compound	space group	system	method	remark	result
oxygen–lutetium neutral-atom pair in isolation	-	b = 0 trajectory on the lowest electronic state found, as a function of relative translational energy	scalar-relativistic PBE0	not checked against measurements	turning-point distance for a collision energy of 1 eV 1.344 Å; turning-point distance for a collision energy of 3 eV 1.307 Å; turning-point distance for a collision energy of 10 eV 1.211 Å; turning-point distance for a collision energy of 30 eV 1.059 Å; turning-point distance for a collision energy of 100 eV 0.857 Å; turning-point distance for a collision energy of 300 eV 0.669 Å
gas-phase ion-pair formation e⁻ + GaMe(NiPr2) → GaMe⁺ + NiPr2⁻ + e⁻	-	-	r2SCAN-D4//ωB97X-D3(BJ)	not checked against measurements	thermochemical threshold at 0 K 8.57 eV
monoclinic gallium(III) oxide	-	N-H pair (N_O–H_i), global-minimum configuration found for each charge state	DD-r2SCAN	the pair may not be bound; not checked against measurements	relaxation volume in charge state +2 with the Fermi level at the valence band maximum 5.9 Å3; V_rel (q = +2, EF = CBM) 20.2 Å3; gradient of formation energy against tensile biaxial strain, (001) plane, charge +2, p-type limit (EF at VBM) -240 meV/%; strain derivative of the defect formation energy under uniaxial tension along [100], charge state +2, Fermi level at the VBM -126 meV/%
clean Si(100)-p(2×2) surface with asymmetric dimers	-	I atom (bonded to Hf; one of 2 alike) of intact adsorbed HfI4, adsorbate coverage of 0.85 per nm²	HSE06 ΔSCF on r2SCAN+rVV10 geometries	its lab check passed, but had no case like this	binding energy Eb of the iodine 3d5/2 level with respect to the vacuum level of the surface without adsorbates (calibrated to one measured line) 623.98 eV
gas-phase reaction PMe3 + NH3 → PMe2(NH2) + CH4	-	-	PBE0-D3(BJ)	not checked against measurements	ΔrH(298 K) -18.9 kJ mol⁻¹; entropy of reaction at 298 K and 1 bar 6 J/(mol K)
wurtzite aluminum nitride	#186	Sr substituting for Al (SrAl), [defect] = 1×10²⁰ cm⁻³, q = -1, ignoring scattering from mobile carriers	HSE06 (partly with r2SCAN force constants) + T-matrix and Boltzmann transport	the same calculation in r2SCAN missed its lab check on dopants that give free carriers; the defect's scattering is probably a little low	mean phonon-defect scattering rate τ⁻¹ at 2 THz from the force-constant perturbation VK alone 1.6 ns⁻¹; mean phonon-defect scattering rate τ⁻¹ at 3 THz from the force-constant perturbation VK alone 14 ns⁻¹; mean phonon-defect scattering rate τ⁻¹ at 4 THz from the force-constant perturbation VK alone 160 ns⁻¹; mean phonon-defect scattering rate τ⁻¹ at 6 THz from the force-constant perturbation VK alone 160 ns⁻¹; mean phonon-defect scattering rate τ⁻¹ at 8 THz from the force-constant perturbation VK alone 110 ns⁻¹; mean phonon-defect scattering rate τ⁻¹ at 12 THz from the force-constant perturbation VK alone 59 ns⁻¹
clean NiAl(110) surface	-	surface Ni atom (bonded to 6 Al and 3 Ni, and to C of the adsorbate; level with the adsorbate-free surface's top heavy atom; one of 2 alike) beside reacted CF2 (split into CF (on Al and Ni) and F (on Al)), adsorbate coverage of 1.08 per nm²	PBEsol ΔSCF on r2SCAN+rVV10 geometries	its lab check passed, but had no case like this; other products may be lower	Ni 2p3/2 core-level binding energy relative to EF (calibrated against one experimental peak) 852.81 eV; Ni 2p3/2 CLS relative to the substrate component -0.06 eV
non-crystalline InGaZnO4 formed by cooling at 270 kelvin per picosecond	-	Ga atom (bonded to 4 O; 3.06 Å from the defect) at an O vacancy (charge 0; the missing O was bonded to 2 In and 1 Ga; nearest metals In at 1.7 Å, In at 2.1 Å, Ga at 2.4 Å, Ga at 3.1 Å and Ga at 3.4 Å)	HSE06 on r2SCAN geometries	such values missed their lab check; a learned potential made the glass; the structure isn't a minimum in HSE06	NQCC C_Q for Ga-71 16.4 MHz
electron-induced loss of a singly charged hydrogen cation from gas-phase MnH2 leaving neutral MnH and 2 free electrons	-	-	PBE0-D3(BJ)//ωB97X-D3(BJ)	not checked against measurements; a ground state's spin is unsure	thermochemical threshold at 0 K 16.51 eV
Ge on Ga's site with added H near the interface of amorphous Al2O3 on amorphous InGa3Zn2O8	-	2.1 Å into the amorphous InGa3Zn2O8 from interface 1	HISS	one site in one model; includes a wider rearrangement of the stack; not checked against measurements	ΔE_pass relative to H2 molecules, EF at mid-gap of a-InGa3Zn2O8 (negative = exothermic) -1.90 eV
α-titanium	-	Ge at a substitutional site (GeTi)	RPBE	the same calculation in PBEsol missed its lab check	defect relaxation volume -4.8 Å3; slope of the defect formation energy versus biaxial strain in the (001) plane (tensile positive) 47 meV/%; slope of defect formation energy vs. axial tensile strain, uniaxial stress in the [100] direction 14 meV/%
free-standing (111) slab of monoclinic (P21/c) ZrO2 with 5 cation layers	-	lateral cell dimensions optimized, as-cut areas used, no adsorbates	r2SCAN+rVV10	not checked against measurements; the k-mesh can miss a band edge	mean IE of the two faces 7.18 eV; depth of the conduction band minimum below the vacuum level, averaged over both faces 2.89 eV; calculated energy gap (counting any surface states) 4.28 eV
Ca on the Al site at the 180° domain boundary on the (10-10) plane in wurtzite AlN	-	zigzag inversion domain wall IDB*, defect charge -1, one defect in every 93 Å² of wall plane, wall held planar throughout its motion	PBEsol on r2SCAN+rVV10 geometries	not checked against measurements; uncorrected for its images' field, which can attract the wall	migration barrier for the domain-wall step through the defect, easier direction 2.925 eV; activation energy of the single wall step that crosses the defect, taken in the harder direction 3.228 eV; overall migration barrier of the domain wall past the defect in the easier direction 3.159 eV; ΔE_barrier for the DW to pass the defect, overall, harder direction 3.228 eV
bare α-Al2O3 (0001) substrate	-	N atom (in C4H12NSi; bonded to 2 C and Si, and to Al of the surface) of reacted SiMe2(NMe2)2 (split into C4H12NSi (on Al and O) and C2H6N (on Al)), adsorbate coverage of 0.73 per nm²	r2SCAN ΔSCF on r2SCAN+rVV10 geometries	its lab check passed, but had no case like this; other products may be lower	binding energy Eb of the nitrogen 1s level with respect to the vacuum level of the surface without adsorbates (calibrated to one measured line) 404.63 eV
isolated slab with 5 metal-atom layers built from bulk Fm-3m HfO2 in the (111) orientation	-	at -3% biaxial strain, bare, held to its symmetry	r2SCAN+rVV10	not checked against measurements; keeps its phase only while its symmetry is held; the k-mesh can miss a band edge	mean electron affinity χ of the two faces, referenced to the bulk conduction band minimum 3.08 eV
Sb1 Zr2	#139	relaxed using the r2SCAN functional	HSE06 + Boltzmann transport with a constant mean free path	not checked against measurements	transverse ordinary magnetoresistance Δρ/ρ0 (three-axis mean, B × mean free path = 100 T·nm) 2.3 %; transverse ordinary magnetoresistance Δρ/ρ0 (three-axis mean, B × mean free path = 1000 T·nm) 59 %; ordinary (orbital) longitudinal magnetoresistance averaged over three axes at a field–mean-free-path product of 100 T nm 0.96 %; ordinary (orbital) longitudinal magnetoresistance averaged over three axes at a field–mean-free-path product of 1000 T nm 20 %
CHCHCHCHC adsorbed on the Ru (10-15) facet	-	-	rev-vdW-DF2	-	net QTAIM charge on the adsorbate -1.15 e; work-function difference between the surface with and without the adsorbate, one adsorbate per 1.35 nm² -0.38 eV; highest unscaled harmonic adsorbate frequency ω_max 3059 cm⁻¹
the reaction MoH2(cyclo[C(CH2CH2)CHCHCHCH])(EtCp)* → MoH2(EtCp)* + cyclo[C(CH2CH2)CHCHCHCH]* on Mo(110)	-	-	harmonic transition-state theory on RPBE//rev-vdW-DF2	-	lg(k_fwd/s⁻¹) at 200 °C 9.6; lg(k_fwd/s⁻¹) at 300 °C 10.2; lg(k_fwd/s⁻¹) at 400 °C 10.7; log10 of the reverse rate coefficient in s⁻¹ per surface site at 300 °C, for unit coverages of the reacting species 4.3
H at an interstitial site in amorphous In-Sn-Zn oxide (In:Sn:Zn = 3:1:2 at. ratio)	-	structure 4, 145 atoms per cell	DD-PBE0	a learned potential made the glass; not checked against measurements	energy below the CB edge at which the formation energies of the most stable +1 site and the most stable -1 site cross (hydride only for charge -1) -0.84 eV; CTL (+1/-1) depth from the CBM, most stable site at each charge -0.27 eV
tetragonal (P42/nmc) Hf0.5Zr0.5O2:Mg with Mg at a cation-site fraction of 6.25% and compensating V_O at an O-site fraction of 3.12%	-	on a (001) polar-phase template at -2% epitaxial strain, in its own energetically favored orientation, one Hf15Zr15Mg2O62 quasirandom configuration	LDA	the same calculation in r2SCAN+rVV10 missed its lab check	average low-frequency dielectric constant at constant strain 36.7; out-of-plane static dielectric constant at fixed strain, with the fourfold axis along the film normal 21.4; lowest principal clamped static permittivity ε^S 21.2; intermediate principal static dielectric constant at constant strain 39.6; ε_max^S (static, largest principal value) 49.3
decomposition of SiCl2I* into SiCl2* and I* over Si/Ti-terminated TiSi2(131) in the C54 phase (lattice constants ordered a < b < c)	-	-	rev-vdW-DF2	not checked against measurements	reaction energy with each species adsorbed separately -0.96 eV
InAs:Al (F-43m, [Al] = 1.1×10²¹ cm⁻³, 6.25% of the In sublattice)	-	periodically arranged neutral impurities, cell dimensions from r2SCAN+rVV10 for the undoped crystal, no spin-orbit interaction	HSE06 on r2SCAN geometries	not checked against measurements	VBM shift upon doping, with host-core alignment -0.041 eV; remaining spectral weight at the top of the valence band 97 %; Al contribution to the valence band maximum 0.6 %; dopant-induced CB edge shift (host-core reference) 0.017 eV; unfolded weight at the conduction band edge Ec 100 %; Al share of the CB edge 2.2 %
SiHF3 adsorbed on the Rh (211) facet	-	-	r2SCAN+rVV10//rev-vdW-DF2	the same calculation in rev-vdW-DF2 missed its lab check on binding energies; some starts fell apart, so it may be short-lived; the slab's lower magnetic state isn't used	G_ads (harmonic), 10 Pa, 200 °C 0.72 eV; G_ads (harmonic), 10 Pa, 300 °C 0.94 eV; G_ads (harmonic), 10 Pa, 400 °C 1.15 eV
α-quartz silicon dioxide	#154	Cu interstitial (Cu_i), global-minimum configuration found for each charge state	HSE	energies and stresses disagree on it; not checked against measurements	shift per unit pressure of the (+2/+1) defect level measured from the valence band edge, ET − EV 66 meV/GPa; shift per unit pressure of the (+2/+1) trap depth measured from the conduction band edge, EC − ET 39 meV/GPa
sinoite (disilicon dinitride oxide)	-	N on the O site (NO), global-minimum configuration found for each charge state	r²SCAN	one charge would lose its carrier to a band; not checked against measurements	(0/+) thermodynamic transition level above the valence band edge -0.16 eV; shift per unit pressure of the (+1/0) defect level measured from the valence band edge, ET − EV 12 meV/GPa; shift per unit pressure of the (+1/0) trap depth measured from the conduction band edge, EC − ET 55 meV/GPa
EtSH adsorbed on fluorinated wurtzite ZnO(10-10), with 11.9 F per nm²	-	coverage 0.75 per nm², intact	HSE06-D3//r2SCAN+rVV10	not checked against measurements; the surface is metastable, as it has a lower form; a bond of the surface opens	adsorption energy, defined as E(adsorbate/surface) − E(surface) − E(free adsorbate) -1.10 eV
substrate-free Hf0.5Zr0.5O2 film with a thickness of 4 cation layers, cut parallel to the (010) plane of the polar Pca21 crystal	-	P ∥ c, alternating Hf/Zr planes, 2 H2O(ads)/27 Å² on each face	r2SCAN+rVV10	not checked against measurements; sensitive to the arrangement of H; the k-mesh can miss a band edge	mean IE of the two faces 7.02 eV; depth of the conduction band minimum below the vacuum level, averaged over both faces 2.41 eV; calculated energy gap (counting any surface states) 4.62 eV
one Fe atom on free-standing monolayer 1H-NbS2 with two S vacancies, one in each face and as close as they can be	-	-	r2SCAN+rVV10 on rev-vdW-DF2 geometries	not checked against measurements; assumes that the spin changes freely; noisy, as this method makes the sheet falsely magnetic	through-sheet diffusion barrier from where the atom lands 1.54 eV
NH2- and NH-covered beta-phase Si3N4(0001) (6.0 and 6.0 per nm², respectively)	-	N atom (in H4HfN2; bonded to 2 H and Hf; one of 2 alike) of the adsorbed product of the step N-H* + N-Hf(NH2)3* → (N)2Hf(NH2)2* + NH3 (earlier: HfCl4 binds at N-H and loses Cl as HCl, then NH3 replaces the grafted group's Cl with NH2, releasing HCl (three times)), adsorbate coverage of 0.67 per nm²	r2SCAN on r2SCAN+rVV10 geometries	the product may have lower forms	Bader effective charge of nitrogen in the ground state -1.41 e; net Bader charge of the core-ionized nitrogen atom, core-hole charge included -1.29 e; ΔN_Bader of the adsorbate (core-hole state minus ground state, overestimates charge transfer) 0.25; difference between the highest and lowest initial-state N 1s shifts of like atoms 0.16 eV
SiIOC(CH3)(CHC(CH3)(O)) adsorbed on Si-terminated MnP-type RhSi(011) (axes b < a < c)	-	-	r2SCAN+rVV10//rev-vdW-DF2	the same calculation in rev-vdW-DF2 missed its lab check	E_f vs. CH4(g), H2O(g), SiH4(g), HI(g) and H2(g) 1.42 eV
Si(001)-2×1 with H background coverage around the reaction site and one Ge atom just beneath that site	-	reaction SiHCl3(g) → SiHCl2* + Cl* (dissociative adsorption) at the two atoms of one dimer (bare Si and bare Si), surface supercell of 2.36 nm²	transition-state theory on rev-vdW-DF2//r2SCAN+rVV10	r2SCAN+rVV10 missed its lab check on barriers	lg(k/s⁻¹), adsorbed state → TS, at 800 °C 10.9; lg(k/s⁻¹), adsorbed state → TS, at 1000 °C 11.1
polar o-HfO2 (Pca21) with 12.5% Al on the cation sublattice, 3.12% compensating vacancies on the O sublattice and sequential dopant filling of neighboring cation planes normal to the a axis	-	at zero stress, Hf28Al4O62 supercell without domain walls, tensor axes: 1 long axis, 3 along P (P = 0 in fluorite)	LDA	not checked against measurements	elastic constant C11 300 GPa; elastic constant C22 370 GPa; elastic constant C33 356 GPa; elastic constant C23 112 GPa; elastic constant C13 80 GPa; elastic constant C12 115 GPa